A (100)-oriented surface of AlGaPt2Sr [#119] (4.2 Å thick film) was studied in r²SCAN+SOC, where its WF equals 3.42 eV.

A (101)-oriented surface of ordered Nb2W2.5Mo0.5 [#123] (12.5 Å thick film) was studied in r²SCAN+SOC, where its WF equals 3.65 eV.

Within r²SCAN+rVV10, a 2D sheet of MnPdTe2 [#160] (thickness of 3 layers) is found to have a mean nearest-neighbor separation of 2.674 Å, a z_max − z_min of the atomic positions of 17.84 Å and a mean interlayer spacing ⟨d⟩ of 6.957 Å.

A (001)-oriented surface of Ga2IrSc [#11] (14.4 Å thick film) was studied in r²SCAN+SOC, where its surface energy γ equals 1.27 J m-2.

BaCdOS [P63mc] was studied in HLE16, where its effective mass of electrons equals 0.40 m₀.

ordered MgGa0.5In1.5O4 [#160] was studied in HSE, where its median photon energy of the optical transitions equals 10.91 eV.

In7PdSb8 [#8] (small pair separation) was studied in LDA, where its calculated HOMO-LUMO energy gap ΔEHL equals 0.000 eV.

RhRu5 [#12] was studied in r²SCAN, where its DOS within ~0.4 eV of EF equals 0.858 states/eV per atom.